Calculations on the Mn-In compound MnIn (P4/mmm) with DFT (PBEsol) yield a DOS within ~0.4 eV of E<sub>F</sub> of 0.661 states/eV per atom, a spin polarisation in the vicinity of the Fermi level of -27.71 %, a G<sub>H</sub> of 56.08 GPa, a Young's modulus E in the Hill approximation of 141.1 GPa, a single-crystal elastic constant C11 of 189.9 GPa and a single-crystal elastic constant C12 of 41.12 GPa.
With DFT-LDA, we obtain for yttrium tin antimonide (Y<sub>2</sub>Sn<sub>3</sub>Sb) (I4<sub>1</sub>/amd) a DOS within ~0.4 eV of E<sub>F</sub> of 0.377 states/eV per atom.
Calculations on the Ta-Ni-Cu compound TaNi<sub>6</sub>Cu<sub>5</sub> (P2/m) with hybrid DFT (HSE06) yield a DOS within ~0.4 eV of E<sub>F</sub> of 0.314 states/eV per atom.
With r2SCAN+SOC, we obtain for a neutral Al-site vacancy (V<sub>Al</sub>) in titanium molybdenum aluminum carbide (Ti<sub>2</sub>MoAlC<sub>2</sub>) (P6<sub>3</sub>mc) (48-site supercell) a DOS within ~0.4 eV of E<sub>F</sub> of 0.411 states/eV per atom.